DFT results

* Sn3SiGe4 in R3, -1% biaxial strain in the (0001) plane: GGA-PBE atomic volume 24.7 Å³ per atom
* BaMn2As2O10 in Fddd: r²SCAN max. atomic spin moment ms 3.370 Bohr magnetons
* monoclinic NbTe2 in C2/m, +0.8% biaxial strain in the (001) plane: optB88-vdW D(E) averaged from about 0.2 eV below to about 0.2 eV above EF 0.472 states/eV per atom, energy relative to the unstrained structure 1.000 meV atom⁻¹, average in-plane normal stress (+ tensile, − compressive) 0.654 GPa
* Ba2ZrTiO6 in Fm-3m, biaxial ε∥ = +0.5%, (001) plane: GGA-PBEsol static k value 130.5